{"compound": "single gas-phase pair of neutral S and Se atoms", "system": "lowest state found, impact parameter b = 0, vs. Ecm", "method": "scalar-relativistic MP2", "remark": "not checked against measurements", "distance of closest approach r0 at E = 1000 eV [Å]": 0.515}
{"compound": "an isolated pair of neutral Cu and Ge atoms", "system": "lowest electronic state found, head-on collision, by centre-of-mass energy", "method": "scalar-relativistic LDA", "remark": "not checked against measurements", "distance of closest approach r0 at E = 1 eV [Å]": 1.639, "distance of closest approach r0 at E = 3 eV [Å]": 1.566, "distance of closest approach r0 at E = 10 eV [Å]": 1.417, "distance of closest approach r0 at E = 30 eV [Å]": 1.222, "distance of closest approach r0 at E = 100 eV [Å]": 0.991, "distance of closest approach r0 at E = 300 eV [Å]": 0.783}
{"compound": "single gas-phase pair of neutral P and Cr atoms", "system": "lowest state found, impact parameter b = 0, vs. Ecm", "method": "scalar-relativistic Hartree-Fock", "remark": "not checked against measurements", "distance of closest approach r0 at E = 1000 eV [Å]": 0.4549, "distance of closest approach r0 at E = 3000 eV [Å]": 0.2988}
{"compound": "single gas-phase pair of neutral Mg and Br atoms", "system": "lowest state found, impact parameter b = 0, vs. Ecm", "method": "scalar-relativistic CCSD(T)", "remark": "not checked against measurements", "distance of closest approach r0 at E = 1 eV [Å]": 1.773, "distance of closest approach r0 at E = 3 eV [Å]": 1.684, "distance of closest approach r0 at E = 10 eV [Å]": 1.500, "distance of closest approach r0 at E = 30 eV [Å]": 1.250, "distance of closest approach r0 at E = 100 eV [Å]": 0.931, "distance of closest approach r0 at E = 1000 eV [Å]": 0.4749}
{"compound": "single gas-phase pair of neutral Cu and Rh atoms", "system": "lowest state found, impact parameter b = 0, vs. Ecm", "method": "scalar-relativistic PBE0", "remark": "not checked against measurements", "distance of closest approach r0 at E = 1 eV [Å]": 1.804, "distance of closest approach r0 at E = 3 eV [Å]": 1.703, "distance of closest approach r0 at E = 10 eV [Å]": 1.513, "distance of closest approach r0 at E = 30 eV [Å]": 1.297, "distance of closest approach r0 at E = 100 eV [Å]": 1.048, "distance of closest approach r0 at E = 300 eV [Å]": 0.822}
{"compound": "single gas-phase pair of neutral Ne and Hf atoms", "system": "lowest state found, impact parameter b = 0, vs. Ecm", "method": "scalar-relativistic Hartree-Fock", "remark": "not checked against measurements", "distance of closest approach r0 at E = 1000 eV [Å]": 0.507, "distance of closest approach r0 at E = 3000 eV [Å]": 0.3475}
{"compound": "an isolated pair of neutral Fe and Tc atoms", "system": "lowest electronic state found, head-on collision, by centre-of-mass energy", "method": "scalar-relativistic LDA", "remark": "not checked against measurements", "distance of closest approach r0 at E = 1000 eV [Å]": 0.597, "distance of closest approach r0 at E = 3000 eV [Å]": 0.418}
{"compound": "an isolated pair of neutral Cu and W atoms", "system": "lowest electronic state found, head-on collision, by centre-of-mass energy", "method": "scalar-relativistic MP2", "remark": "not checked against measurements", "distance of closest approach r0 at E = 300 eV [Å]": 0.859}
{"compound": "an isolated pair of neutral S and Tc atoms", "system": "lowest electronic state found, head-on collision, by centre-of-mass energy", "method": "scalar-relativistic MP2", "remark": "not checked against measurements", "distance of closest approach r0 at E = 1 eV [Å]": 1.617, "distance of closest approach r0 at E = 3 eV [Å]": 1.558, "distance of closest approach r0 at E = 10 eV [Å]": 1.432, "distance of closest approach r0 at E = 30 eV [Å]": 1.251, "distance of closest approach r0 at E = 100 eV [Å]": 1.010, "distance of closest approach r0 at E = 300 eV [Å]": 0.784}
{"compound": "single gas-phase pair of neutral C and Hg atoms", "system": "lowest state found, impact parameter b = 0, vs. Ecm", "method": "scalar-relativistic ωB97M-V", "remark": "not checked against measurements", "distance of closest approach r0 at E = 1000 eV [Å]": 0.4571, "distance of closest approach r0 at E = 3000 eV [Å]": 0.303}
{"compound": "single gas-phase pair of neutral Y and Xe atoms", "system": "lowest state found, impact parameter b = 0, vs. Ecm", "method": "scalar-relativistic r2SCAN", "remark": "not checked against measurements", "distance of closest approach r0 at E = 1 eV [Å]": 2.653, "distance of closest approach r0 at E = 3 eV [Å]": 2.335, "distance of closest approach r0 at E = 10 eV [Å]": 1.978, "distance of closest approach r0 at E = 30 eV [Å]": 1.647, "distance of closest approach r0 at E = 100 eV [Å]": 1.285, "distance of closest approach r0 at E = 300 eV [Å]": 0.975}
{"compound": "single gas-phase pair of neutral Br and Bi atoms", "system": "lowest state found, impact parameter b = 0, vs. Ecm", "method": "scalar-relativistic r2SCAN", "remark": "not checked against measurements; lacks spin-orbit coupling, which matters here", "distance of closest approach r0 at E = 1 eV [Å]": 2.024, "distance of closest approach r0 at E = 3 eV [Å]": 1.938, "distance of closest approach r0 at E = 10 eV [Å]": 1.761, "distance of closest approach r0 at E = 30 eV [Å]": 1.528, "distance of closest approach r0 at E = 100 eV [Å]": 1.231}
{"compound": "single gas-phase pair of neutral Co and Kr atoms", "system": "lowest state found, impact parameter b = 0, vs. Ecm", "method": "scalar-relativistic r2SCAN", "remark": "not checked against measurements", "distance of closest approach r0 at E = 300 eV [Å]": 0.800, "distance of closest approach r0 at E = 1000 eV [Å]": 0.577, "distance of closest approach r0 at E = 3000 eV [Å]": 0.400}
{"compound": "an isolated pair of neutral P and Bi atoms", "system": "lowest electronic state found, head-on collision, by centre-of-mass energy", "method": "scalar-relativistic ωB97M-V", "remark": "not checked against measurements", "distance of closest approach r0 at E = 300 eV [Å]": 0.852, "distance of closest approach r0 at E = 1000 eV [Å]": 0.608, "distance of closest approach r0 at E = 3000 eV [Å]": 0.4223}
{"compound": "single gas-phase pair of neutral Mo and Sn atoms", "system": "lowest state found, impact parameter b = 0, vs. Ecm", "method": "scalar-relativistic CCSD(T)", "remark": "not checked against measurements", "distance of closest approach r0 at E = 1 eV [Å]": 2.072, "distance of closest approach r0 at E = 3 eV [Å]": 1.952, "distance of closest approach r0 at E = 10 eV [Å]": 1.750, "distance of closest approach r0 at E = 100 eV [Å]": 1.213, "distance of closest approach r0 at E = 300 eV [Å]": 0.946, "distance of closest approach r0 at E = 1000 eV [Å]": 0.703}
{"compound": "an isolated pair of neutral Os and Pb atoms", "system": "lowest electronic state found, head-on collision, by centre-of-mass energy", "method": "scalar-relativistic Hartree-Fock", "remark": "not checked against measurements; lacks spin-orbit coupling, which matters here", "distance of closest approach r0 at E = 1 eV [Å]": 2.235, "distance of closest approach r0 at E = 3 eV [Å]": 2.102, "distance of closest approach r0 at E = 10 eV [Å]": 1.875, "distance of closest approach r0 at E = 30 eV [Å]": 1.615, "distance of closest approach r0 at E = 100 eV [Å]": 1.311}
{"compound": "single gas-phase pair of neutral H and Se atoms", "system": "lowest state found, impact parameter b = 0, vs. Ecm", "method": "scalar-relativistic MP2", "remark": "not checked against measurements", "distance of closest approach r0 at E = 1 eV [Å]": 1.038, "distance of closest approach r0 at E = 3 eV [Å]": 0.979, "distance of closest approach r0 at E = 10 eV [Å]": 0.852, "distance of closest approach r0 at E = 30 eV [Å]": 0.681, "distance of closest approach r0 at E = 100 eV [Å]": 0.4619, "distance of closest approach r0 at E = 300 eV [Å]": 0.2948}
{"compound": "single gas-phase pair of neutral K and Y atoms", "system": "lowest state found, impact parameter b = 0, vs. Ecm", "method": "scalar-relativistic r2SCAN", "remark": "not checked against measurements", "distance of closest approach r0 at E = 1 eV [Å]": 2.404, "distance of closest approach r0 at E = 3 eV [Å]": 2.099, "distance of closest approach r0 at E = 10 eV [Å]": 1.748, "distance of closest approach r0 at E = 30 eV [Å]": 1.423, "distance of closest approach r0 at E = 100 eV [Å]": 1.085, "distance of closest approach r0 at E = 300 eV [Å]": 0.815}
{"compound": "an isolated pair of neutral Ba and Hf atoms", "system": "lowest electronic state found, head-on collision, by centre-of-mass energy", "method": "scalar-relativistic MP2", "remark": "not checked against measurements; lacks spin-orbit coupling, which matters here", "distance of closest approach r0 at E = 1 eV [Å]": 2.387, "distance of closest approach r0 at E = 3 eV [Å]": 2.112, "distance of closest approach r0 at E = 10 eV [Å]": 1.847, "distance of closest approach r0 at E = 30 eV [Å]": 1.577, "distance of closest approach r0 at E = 100 eV [Å]": 1.274, "distance of closest approach r0 at E = 300 eV [Å]": 1.007}
{"compound": "an isolated pair of neutral Y and Re atoms", "system": "lowest electronic state found, head-on collision, by centre-of-mass energy", "method": "scalar-relativistic ωB97M-V", "remark": "not checked against measurements; lacks spin-orbit coupling, which matters here", "distance of closest approach r0 at E = 1 eV [Å]": 1.881, "distance of closest approach r0 at E = 3 eV [Å]": 1.776, "distance of closest approach r0 at E = 10 eV [Å]": 1.602, "distance of closest approach r0 at E = 30 eV [Å]": 1.405, "distance of closest approach r0 at E = 100 eV [Å]": 1.165}
{"compound": "an isolated pair of neutral Ca and Cr atoms", "system": "lowest electronic state found, head-on collision, by centre-of-mass energy", "method": "scalar-relativistic r2SCAN", "remark": "not checked against measurements", "distance of closest approach r0 at E = 1 eV [Å]": 2.148, "distance of closest approach r0 at E = 3 eV [Å]": 1.771, "distance of closest approach r0 at E = 10 eV [Å]": 1.446, "distance of closest approach r0 at E = 30 eV [Å]": 1.193, "distance of closest approach r0 at E = 100 eV [Å]": 0.920, "distance of closest approach r0 at E = 300 eV [Å]": 0.697}
{"compound": "single gas-phase pair of neutral Ga and Cd atoms", "system": "lowest state found, impact parameter b = 0, vs. Ecm", "method": "scalar-relativistic PBE0", "remark": "not checked against measurements", "distance of closest approach r0 at E = 1000 eV [Å]": 0.630, "distance of closest approach r0 at E = 3000 eV [Å]": 0.4551}
{"compound": "single gas-phase pair of neutral P and In atoms", "system": "lowest state found, impact parameter b = 0, vs. Ecm", "method": "scalar-relativistic CCSD(T)", "remark": "not checked against measurements", "distance of closest approach r0 at E = 1 eV [Å]": 1.890, "distance of closest approach r0 at E = 3 eV [Å]": 1.762, "distance of closest approach r0 at E = 10 eV [Å]": 1.554, "distance of closest approach r0 at E = 30 eV [Å]": 1.307, "distance of closest approach r0 at E = 100 eV [Å]": 1.024, "distance of closest approach r0 at E = 300 eV [Å]": 0.796}
{"compound": "single gas-phase pair of neutral In and Te atoms", "system": "lowest state found, impact parameter b = 0, vs. Ecm", "method": "scalar-relativistic r2SCAN", "remark": "not checked against measurements", "distance of closest approach r0 at E = 1 eV [Å]": 2.019, "distance of closest approach r0 at E = 3 eV [Å]": 1.931, "distance of closest approach r0 at E = 10 eV [Å]": 1.753, "distance of closest approach r0 at E = 30 eV [Å]": 1.521, "distance of closest approach r0 at E = 100 eV [Å]": 1.241, "distance of closest approach r0 at E = 300 eV [Å]": 0.995}